- B1 zirconium nitride: LDA (VWN) density of states within about 0.2 eV of the Fermi energy 0.336 states/eV per atom, average Fermi velocity 10.11 10⁵ m/s
- C<sub>4</sub>H<sub>8</sub>N<sub>2</sub>O<sub>2</sub>Se (space group P-1), +3% uniaxial strain along [010]: r2SCAN+D3(BJ) mean atomic volume 9.7 A^3/atom
- ordered Zr<sub>1.5</sub>Ti<sub>1.5</sub>CN<sub>2</sub> (space group Pmm2), +1.2% uniaxial strain along [010]: PET-OMAD-S (machine-learned potential) energy relative to the unstrained structure 2.199 meV/atom, uniaxial normal stress (compression negative) 5.307 GPa
- RhTa (space group P4/mmm): r²SCAN Debye temperature (elastic) 320.5 K